Calculated properties

reaction Ru(C2H5)Cp(CO)2* → Ru(cyclo[CCHCHCHCH])(C2H5)(CO)2* + H* on Ru(0001) precovered with 3.8 NH per nm², lateral cell area: 1.59 nm² by harmonic transition-state theory on RPBE//rev-vdW-DF2 (remark: the barrier may be too high, as the path starts above the reactants' lowest state; may be too fast, as any rise to the separated fragments isn't counted; the reactant is unbound in this method, so this means little) => log10 k_fwd (s⁻¹) at 200 °C 8.3, log10 k_fwd (s⁻¹) at 300 °C 9.1, log10 k_fwd (s⁻¹) at 400 °C 9.7
elementary step CH₄* + * → CH₃* + H* on Mo(321) by harmonic transition-state theory on rev-vdW-DF2 (remark: this method missed its lab check on barriers) => log10 k_fwd (s⁻¹) at 200 °C 7.4, log10 k_fwd (s⁻¹) at 300 °C 8.1, log10 k_fwd (s⁻¹) at 400 °C 8.7, log10 of the reverse rate constant in s⁻¹ at 300 °C, per site at unit coverages 0.5, log10 of the reaction probability per gas-surface collision at 300 °C -3.9